Task: estimate the GGA-PBEsol result for Pt4CoNi3Ga4 intermetallic (space group P-1).
Answer: volume 13.1 Å³ per atom

Task: estimate the HSE result for La2Ni3PtSi3Ge (space group P-4m2).
Answer: calculated band gap 0.00 eV

Q: What does r²SCAN give for PtHg4Cu3 intermetallic (space group Pmmm)?
A: The density of states within about 0.4 eV of the Fermi level is 0.285 states/eV per atom.

Task: estimate the HSE result for the neutral H_i defect in Sc8C2O (space group C2/m) (33-site supercell, all Δμ = 0 relative to the elemental phases) (remark: doubtful: it includes the strain energy of another functional's geometry).
Answer: formation energy -0.74 eV